Simulation summary

the isolated neutral B–Ge diatomic system (lowest of the calculated electronic states) was studied in scalar-relativistic r²SCAN, where its energy of the HOMO with the atoms 0.35 Å apart equals -2.88 eV, its energy of the HOMO with the atoms 0.4 Å apart equals -3.90 eV, its energy of the HOMO with the atoms 0.45 Å apart equals -6.34 eV, its energy of the HOMO with the atoms 0.5 Å apart equals -7.67 eV, its energy of the HOMO with the atoms 0.6 Å apart equals -7.72 eV and its energy of the HOMO with the atoms 0.7 Å apart equals -7.65 eV.